Computed values

When Ga12In6As17Te in R3m is calculated with LDA, the calculated gap between filled and empty levels is 0.000 eV.
We ran HSE06 on MnFr2Cl4 in I4/mmm and found that its lattice constant a is 5.226 Å and its lattice constant c is 17.33 Å.
When PbSrBaS4 in P21/m is calculated with LDA (remark: doubtful: it includes the strain energy of another functional's geometry), the formation energy is -1.32 eV/atom.
When a (001)-oriented CoZr2Ge surface in P21/m (d_slab = 20.6 Å) is calculated with HSE06 (remark: doubtful: it includes the strain energy of another functional's geometry), the surface energy is 1.73 J/m2.
We ran r²SCAN+SOC on a (001)-oriented Hf2Y2N3 surface in C2/m (d_slab = 16.4 Å) (remark: doubtful: it includes the strain energy of another functional's geometry) and found that its surface energy is 1.80 J/m2.
We ran r²SCAN on Ta4ZrC5 in I4/mmm and found that its lattice constant a is 3.189 Å and its lattice constant c is 22.50 Å.
When a (100) film of SrMnSi (about 10 Å thick (on the ordered crystal's own axes), with Ca for the outermost Sr) is calculated with HSE06, the density of states within about 0.2 eV of the Fermi level is 0.336 states/eV per atom, the spin polarisation near the Fermi level is -4.95 % and the largest spin moment on one atom is 3.551 μB.
When TaTi2Ge in P4/mmm is calculated with r²SCAN, the density of states within about 0.4 eV of the Fermi level is 0.781 states/eV per atom.
When PdCu2Al in F-43m is calculated with vdW-DF-cx, the density of states within about 0.2 eV of the Fermi level is 0.315 states/eV per atom and the mean Fermi velocity is 10.80 10⁵ m/s.
When FeNb3Ta2 in Cm is calculated with WC, the density of states within about 0.4 eV of the Fermi level is 0.933 states/eV per atom, the spin polarisation near the Fermi level is 0.92 % and the largest spin moment on one atom is 0.686 μB.
We ran PBEsol on a neutral Ag vacancy in Sr2PdAg in P21/m (32-atom cell, from the pure elements) and found that its formation energy is 0.57 eV.
We ran HSE12s on a (10-10) film of Fe6Co5Ni (about 10 Å thick ({211} on the underlying cubic axes), with Ru for the outermost Fe) (remark: doubtful: the cells may differ in a second way, such as a distortion that only some of them made, so their differences needn't come from the stated change) and found that its density of states within about 0.2 eV of the Fermi level is 0.238 states/eV per atom and its spin polarisation near the Fermi level is 14.50 %.
When a neutral tellurium-site vacancy (VTe) (site 2 of 2) in Sr4Te3 in R-3m (28 atoms/cell) is calculated with HSE06, the calculated gap between filled and empty levels is 0.000 eV.
We ran PBEsol on a neutral O vacancy (site 4 of 4) in Gd2Si2O7 in P21/c (44-atom cell) and found that its net spin moment of the cell is 56 μB and its largest spin moment on one atom is 6.861 μB.
When a neutral O vacancy (site 2 of 2) in Mg2VO3 in Immm (48-atom cell) is calculated with r²SCAN, the mean outward shift of the defect site's first shell of neighbours is -0.021 Å and the largest shift of a host atom is 0.108 Å.
When a neutral tellurium-site vacancy (VTe) (4-fold site) in Sn2Hf2S5Te3 in Cm (vs. pure elements, 36 atoms/cell) is calculated with MACE-MPA-0 (machine-learned potential), the formation energy is 0.42 eV.
We ran mBEEF on a (010)-oriented Ga4Ni2Ca3 surface in C2/m (d_slab = 8.6 Å) and found that its density of states within about 0.2 eV of the Fermi level is 0.510 states/eV per atom.
When a (10-10)-oriented V2Zr surface in P63/mmc (d_slab = 4.5 Å) is calculated with r²SCAN, the work function is 3.48 eV.
We ran PBEsol+DMFT on Bi2NiO6 in P42/mnm and found that its largest lasting moment of a d shell in the paramagnet is 1.511 μB, its largest instantaneous moment of a d shell is 1.692 μB and its mass enhancement of the quasiparticles is 3.170.
When bismuth at the tellurium position (BiTe) (site 2 of 7) in W4STe7 in Cm (1 in every 14 substituted) is calculated with rVV10, the substitution energy is 1.37 eV.
When CuPt2SrSi2 in P-3m1 is calculated with MACE-MPA-0 (machine-learned potential) (remark: without LO-TO splitting), the highest zone-center phonon frequency is 284 cm-1.
We ran HSE06 on Cu2TeSe3 in Cc and found that its volume is 23.7 Å³/atom.
When indium at the cadmium position (InCd) (site 2 of 2) in ZnCdO2 in P2 (1 in every 6 substituted) is calculated with HSE06, the calculated widest gap near the Fermi level is 1.129 eV and the calculated gap between filled and empty levels is 0.000 eV.
When a (101)-oriented Ni4Co surface in I4/m (d_slab = 8.8 Å) is calculated with r²SCAN, the mean distance to the nearest neighbour is 2.389 Å, the distance between the film's outermost nuclei is 7.989 Å and the shortest distance between two atoms is 2.332 Å.
When tellurium at the sulfur position (TeS) (next to 2 Sn and 1 Ti) in a sheet of Sn3TiS2Se6 (25% Te-doped) is calculated with HSEsol (remark: doubtful), the ionization energy is 6.23 eV.
We ran PBEsol on fluorine at the oxygen position (FO) (next to 2 Ge) in MnGdGe2O7 in Cmme (1 in every 28 substituted) and found that its net spin moment of the cell is 45 μB and its largest spin moment on one atom is 6.878 μB.
We ran HSE06 on Pb3TeO4I2 in Amm2 (remark: doubtful) and found that its hole mass (harmonic mean over directions) is 0.794 m_e.
We ran PBEsol on niobium at the tellurium position (NbTe) (site 1 of 2) in a sheet of Te2As2S (1 in every 12 substituted) and found that its lattice constant a is 5.896 Å, its lattice constant b is 6.908 Å, its height between the outermost atoms is 5.729 Å, its mean distance from the doped site to its 2 nearest neighbours is 2.339 Å and its change in area per atom is 4.748 %.
When molybdenum at the zirconium position (MoZr) in ZrHf3N2 in P-3m1 (1 in every 6 substituted) is calculated with HSE06, the substitution energy is 1.56 eV.
When neutral copper on the aluminum site (CuAl) (next to 10 Al, 1 Cu and 1 Mo) in Al10CuMo in P-1 (vs. pure elements, 36 atoms/cell) is calculated with r²SCAN, the formation energy is -0.40 eV.
When aluminum at the magnesium position (AlMg) in In7Mg in Fm-3m (1 in every 4 substituted) is calculated with HSE06 (remark: doubtful), the density of states within about 0.4 eV of the Fermi level is 0.490 states/eV per atom.
When Au2Zr in I4/mmm is calculated with LDA, the density of states within about 0.2 eV of the Fermi level is 0.566 states/eV per atom and the mean Fermi velocity is 2.479 10⁵ m/s.